crystal & space group & case & functional & remark & result \\
\hline
α-cristobalite SiO$_{2}$(101) with 4.9 Q³ silanols/nm² & - & N atom (in C8H24N4O3Ta; bonded to 2 C and Ta; accepting an H bond from O; N-C 1.46 Å, N-Ta 1.99 Å) of the adsorbed product of the step O-Ta(NMe2)4* + O3 → O-Ta(NMe2)3(NMeCH2-OOOH)* (earlier: Ta(NMe2)5 binds at O-H and loses NMe2 as HNMe2), adsorbed at a surface density of 0.61 × 10¹⁴ per cm² & r²SCAN ΔSCF on r²SCAN+rVV10 geometries & not checked against measurements; the product may have lower forms & core-level N 1s binding-energy shift (relative to N bonded to 2 C and Ta in gaseous Ta(NMe2)5, a mean over 5 such atoms) 1.21 eV; initial-state part of the N 1s shift (relative to N bonded to 2 C and Ta in gaseous Ta(NMe2)5, a mean over 5 such atoms) 1.80 eV; final-state (screening) part of the N 1s shift (relative to N bonded to 2 C and Ta in gaseous Ta(NMe2)5, a mean over 5 such atoms) -0.59 eV \\
amorphous In-Ga oxide (In:Ga = 1:2) & - & Ga atom (bonded to 5 O; 3.50 Å from the defect) at interstitial H (charge -1; as H on metal; nearest metals Ga at 1.8 Å, In at 2.1 Å, In at 2.4 Å, In at 3.3 Å and Ga at 3.5 Å) & LAK on r²SCAN geometries & such values missed their lab check; a learned potential made the glass; usually not the lowest form at this charge; includes a lasting rearrangement of the glass & quadrupole coupling C_Q of ⁷¹Ga 14.8 MHz \\
antipolar Pbca phase of Hf$_{0.5}$Zr$_{0.5}$O$_{2}$ with Zn substituted on 3.12% of the cation sites and 1.56% of the O sites vacant for charge compensation & - & film constrained in plane to the (001) net of the polar phase, biaxially strained by 0%, own lowest-energy orientation, alloy modeled by one Zr$_{16}$Hf$_{15}$ZnO$_{63}$ SQS & r²SCAN & not checked against measurements & shortest edge of the pseudocubic cell 5.049 Å; middle edge of the pseudocubic cell 5.078 Å; longest edge of the pseudocubic cell 5.260 Å \\
selenium vacancy with an added chlorine atom near the interface of amorphous HfO$_{2}$ on monolayer WSe$_{2}$ & - & z = 1.6 Å into the WSe$_{2}$ monolayer, with z = 0 at interface 1 & TASK & one site in one model; a metastable level in HSE06; the same calculation in HSE06 missed its lab check & transition level above valence band of monolayer WSe2 (+1/0) 1.12 eV \\
quartz-type GeO$_{2}$ & - & substitutional fluorine on the oxygen site neighboring substitutional yttrium on the germanium site, charge -1, spin 1/2, about C1 symmetry, nucleus: Y with 3 O at 2.06 to 2.09 Å and 1 F at 2.16 Å, part of the defect, 3.11 Å from the atom with the most spin & HSE06 & this charge is never the stable one; the isotropic part lacks core polarization & principal ⁸⁹Y hyperfine value (smallest in size) -19.8 MHz; principal ⁸⁹Y hyperfine value (middle in size) -19.9 MHz; principal ⁸⁹Y hyperfine value (largest in size) -28.2 MHz \\
Mg-substituted BAs (F-43m, B-site dopant fraction 3.12%, dopant concentration 1.1×10²¹ cm⁻³) & - & regularly spaced neutral dopants, constrained to the pristine r2SCAN cell, no SO coupling & LAK on r²SCAN geometries & not checked against measurements; the mass is rough, as the band is strongly mixed & band velocity relative to the undoped band's (corrected for the array's band folding, at the Fermi surface) 0.86 \\
GaAl3P4 & P-43m & Ag on Ga's site, an ordered alloy & DD-RSH-CAM & - & highest stable charge 1 e; lowest stable charge -2 e \\
amorphous indium gallium zinc oxide with an atomic ratio of In:Ga:Zn = 1:3:2 & - & O atom (bonded to 3 Ga and 1 Zn; 3.63 Å from the defect) at interstitial H (charge +1; as a hydroxyl; nearest metals Zn at 2.3 Å, In at 2.6 Å, Ga at 2.8 Å, Zn at 2.9 Å and Ga at 2.9 Å) & r²SCAN & such values missed their lab check; a learned potential made the glass; includes a lasting rearrangement of the glass & quadrupole coupling C_Q of ¹⁷O -3.77 MHz; field-gradient asymmetry η 0.49 \\
Cu segregant at the Σ3 (111)[1$\bar{1}$0] STGB in bcc Ta & - & one solute per 0.76 nm² of boundary area & r²SCAN & not checked against measurements; the host has moments that may be an artifact & free-surface segregation energy from a substitutional site in bulk Ta (negative if bound) (solute at its most stable site on either fracture surface) -1.34 eV \\
beta-Ga$_{2}$O$_{3}$ & - & substitutional vanadium on the gallium site, charge +1, spin 1/2, on the Ga site with 6 O at a mean 2.00 Å, about Cs symmetry, nucleus: V with 6 O at 1.87 to 2.07 Å, part of the defect and with the most spin & HSE06 & transition-metal guests' couplings missed their lab check; the orbital term is left out, and may be large & isotropic ⁵¹V hyperfine coupling a -111 MHz; axial ⁵¹V hyperfine coupling b (A∥ = a + 2b) -109 MHz \\
CH$_{3}$CH(CH$_{3}$)CH$_{3}$ adsorbed on θ-CuAl$_{2}$(101) (Al/Cu-terminated) & - & - & rev-vdW-DF2 & - & zero-point energy change on adsorption 0 eV; net Bader charge on the adsorbate -0.08 e; work function change on adsorption (one adsorbate per 1.41 nm²) -0.07 eV; highest harmonic wavenumber of the adsorbate 2990 cm-1 \\
gaseous AsMe2(NiPr2) & - & name: (diisopropylamino)dimethylarsine & ωB97X-D3(BJ) & - & Hirshfeld charge on the As atom 0.23 e; Hirshfeld charge on each methyl ligand -0.06 e; Hirshfeld charge on the diisopropylamido ligand -0.11 e \\